Calculated properties

With HSE06 ΔSCF on r²SCAN geometries, we obtain for an O atom (neighbours Zn at 2.01 Å (which has 4 O), In at 2.14 Å (5 O), In at 2.14 Å (5 O), In at 2.37 Å (5 O)) in non-crystalline In–Ga–Zn oxide with [In]:[Ga]:[Zn] = 2:1:3 (quenched structure 2, no defects) (remark: not checked against measurements; a learned potential made the glass) a ΔBE(O 1s) relative to the O mean in the defect-free film of 0.01 eV.

With HISS, we obtain for a regular Zn-O bond near the interface of amorphous HfO2 on amorphous InGa3Zn2O8 (0.2 Å into the amorphous InGa3Zn2O8 from interface 2, total charge 0, reaction: Zn-O + H2 → Zn-H + H-O) (remark: one path at one site in one model; not checked against measurements) an initial-state energy relative to the isolated neutral site and gas-phase H₂ of 1.39 eV, a relative energy of the transition state (zero: separated neutral site and H₂ gas molecule) of 1.57 eV and a relative energy of the final state (zero: separated neutral site and H₂ gas molecule) of 0.69 eV.

With ωB97M-V//r²SCAN+rVV10, we obtain for SiMe3F adsorbed on hydroxylated monoclinic HfO2(-111), with 2.3 terminal OH and 2.3 bridging OH per nm² (coverage 0.76 per nm², reacted: split into SiC3H9 (on O) and F (on Hf), 1 Si-F bond opened) (remark: not checked against measurements; other products may be lower) an adsorption energy of the reacted state relative to the gas-phase molecule (negative if exothermic) of -1.51 eV.

With r²SCAN with a full core hole, we obtain for an O atom (neighbours Ga at 1.83 Å (which has 4 O), Ga at 1.87 Å (4 O), In at 2.27 Å (6 O); 2.13 Å from the defect) at an O vacancy (charge +2; the missing O was bonded to 1 In and 2 Ga; nearest metals Ga at 2.0 Å, Ga at 2.1 Å, In at 2.2 Å, Ga at 3.2 Å and In at 3.2 Å) in amorphous ternary oxide containing indium and gallium in a mole ratio of 3 to 1 (broadening of 1 eV, energy axis shifted so the ZnO peak matches experiment) (remark: not checked against measurements; a learned potential made the glass) an O K-edge absorption cross section at the 1st of 2 peaks of 1.11 Mb and an O K-edge XAS peak cross-section (peak 2 of 2) of 0.66 Mb.

Calculations on tantalum replacing silicon (Ta_{Si}) in zinc-blende SiGe (ordered alloy, lowest-energy configuration for each charge state) with r2SCAN (remark: not checked against measurements) yield a relaxation volume of the defect with charge -1, electron chemical potential at the VBM of 10.8 Å³, a defect relaxation volume in charge state -1 at E_F = E_CBM of 13.6 Å³, a sensitivity of the defect formation energy to biaxial tensile strain in the (001) plane, charge state -1, electron chemical potential at the VBM of -74 meV/% and a rate of change of formation energy with axial tensile strain, stress applied along [110] only, charge -1, electron chemical potential at the valence band maximum of -36 meV/%.

With r²SCAN ΔSCF on HSE06 geometries, we obtain for an O atom (bonded to 1 Si at 1.61 Å and 1 Hf at 1.98 Å with an angle of 124°; 3.6 Å from the defect's centre; 0.1 Å into the amorphous SiO2 from the interface) at an O vacancy (charge -2; 1.8 Å into the monoclinic HfO2 from the interface) in a stack of monoclinic-phase (001) HfO₂ on top of a-SiO₂ (remark: atoms' shifts narrowly missed their lab check; one small model of the interface) an O 1s binding energy shift with respect to the same atom without the defect of -1.41 eV.

With r²SCAN+rVV10, we obtain for monoclinic (P21/c) Hf₀.₅Zr₀.₅O₂ where Ta occupies 3.12% of the cation sites and N occupies 1.56% of the anion sites (fully relaxed, single Zr₁₆Hf₁₅TaO₆₃N SQS) a density ρ of 8.005 g/cm3 and an effective infrared-active mode frequency of 350 cm⁻¹.

With rev-vdW-DF2 on r²SCAN+rVV10 geometries, we obtain for one triplet O2 molecule in organosilicate glass (SiCOH) with CH3/Si = 1/3 (Si₃₀C₁₀O₅₅H₃₀ model) (remark: not checked against measurements; the glass is a bond-switching model; the search can miss sites where the gas takes an electron or reacts) a dissolution energy at the most favourable site (referenced to the free gas, negative for binding, 5-cell median) of -0.21 eV.

Calculations on the etch step (*Si)SiH3 + H(g) → *Si• + SiH4(g) (H• breaking the last Si-Si back bond; once the site has reacted with 2 H2) on mono-H-terminated Si(111), one H per top-layer Si (1.15 nm² supercell) with HSE06-D3(BJ)//r²SCAN+rVV10 (remark: not checked against measurements) yield a ΔE (separated reactants → separated products) of -1.52 eV.

With PBEsol on HSE06 geometries, we obtain for interstitial N in alpha-quartz SiO2 (P3221) (charge -2, spin 1/2, about C1 symmetry, nucleus: O with 2 Si at 1.59 to 1.62 Å, 3.1 Å from the atom with the most spin) (remark: this charge is never the stable one) an isotropic ¹⁷O HFCC of -3.53 MHz, a ¹⁷O dipolar hyperfine coupling T (A∥ = a_iso + 2T) of -0.74 MHz, an electric quadrupole interaction constant eQV_zz/h of O-17 of -5.28 MHz and a N↑ − N↓ in the atom's Voronoi cell of 0.006 electrons.

With r2SCAN, we obtain for Mo on Ga's site in wurtzite GaN (P63mc) (net spin 1 μB at charge +2 and 2 μB at charge +1) (remark: such values missed their lab check) a relaxation energy in charge state +2, from the equilibrium geometry of charge state +1 of 0.56 eV, a HR factor, q = +2, starting at the q = +1 geometry of 9.1, an effective phonon frequency ħΩ for charge state +2 in the +2/+1 configuration coordinate diagram of 55 meV, a relaxation energy in charge state +1, from the equilibrium geometry of charge state +2 of 0.57 eV, a HR factor, q = +1, starting at the q = +2 geometry of 9.4 and an effective phonon frequency ħΩ for charge state +1 in the +2/+1 configuration coordinate diagram of 55 meV.

With r²SCAN+rVV10, we obtain for Pca2₁ HfO₂ with Sc on 6.25% and Nb on 6.25% of the cation sites (zero stress, single Hf₂₈Sc₂Nb₂O₆₄ SQS, homogeneous polarization switching via Pbcm, O ions crossing the cation planes) (remark: this method missed its lab check; real films switch at far lower fields) an intrinsic switching field from the maximum slope of the energy path, forward of 17.1 MV/cm and a backward intrinsic coercive field (maximum-slope estimate from the switching path) of 17.0 MV/cm.

With r²SCAN-D4//ωB97X-D3(BJ), we obtain for the protolytic elimination of HF from TiF₄ + HCl to form TiClF₃ in the gas phase (remark: the same calculation in ωB97M-V missed its lab check on transition metals' reaction enthalpies) an enthalpy of reaction at 298 K of 29.2 kJ mol⁻¹.

With RPBE on r²SCAN geometries, we obtain for the ruthenium interstitial (Ruᵢ) in orthorhombic MoN (Pnma) (remark: not checked against measurements; the perfect host can distort, which makes this less sure) a dissolution energy of Ru, referenced to bulk Ru of 6.62 eV.

With CCSD(T) with measured sublimation enthalpies, we obtain for the reaction MoOCl4(g) + 2 CH3CH2OH(g) → Mo(s) + 2 CH3CHO(g) + 1/2 O2(g) + 4 HCl(g) a ΔH_298K for the reaction of 3.13 eV.

Calculations on one Xe atom in organosilicate glass (SiCOH) with one methyl group to each Si (modelled as Si22C22O33H66) (at one cell's lowest site, centred 2.66 Å from the nearest atom of the undisturbed glass, closest contact Xe to H 2.84 Å, at rest) with r²SCAN+rVV10 (remark: the glass is a bond-switching model) yield a Bader charge on Xe of 0.04 e, a largest single-atom displacement of the glass network of 0.52 angstrom and a strain energy E_strain of the host glass of 0.09 eV.